TASK predicts that La substituting for Sr in Sr2PtNiO6 (R-3) (1 in 6) has a density of states within about 0.4 eV of the Fermi energy of 0.578 states/eV per atom, a spin polarisation near the Fermi level of -56.18 %, a net spin magnetization integrated over the cell of 10.93 μ_B and a largest atomic spin magnetic moment of 1.828 μ_B.
HSE06 gives IrPdSi<sub>2</sub> (Pmc2<sub>1</sub>, no. 26) (remark: doubtful: it includes the strain energy of another functional's geometry) a ΔE<sub>f</sub> of -0.79 eV/atom.